Computed values

[r2SCAN+rVV10] bare Co(0001) surface, reaction MoCl3* → MoCl2* + Cl* (further dissociation; following MoCl5 → MoCl4* + Cl* and then MoCl4* → MoCl3* + Cl*; the grafted Mo is bonded to five Co of the surface), in-plane supercell area 0.84 nm² (remark: the reference surface isn't in its lowest form): Mo-Cl distance at the transition state (a bond that the reaction breaks) = 2.96 Å, lower bound on the transition state's imaginary frequency = 95 cm-1
[rev-vdW-DF2] one S solute atom at a substitutional site 3.4 Å under the FM Ni(100) surface (remark: this method missed its lab check on pure metals): substitution energy (S taken from gaseous H2S minus H2, Ni returned to ferromagnetic solid Ni) = 0.25 eV, segregation energy (from the like site 5.2 Å deep, negative if this site is favored) = 0.01 eV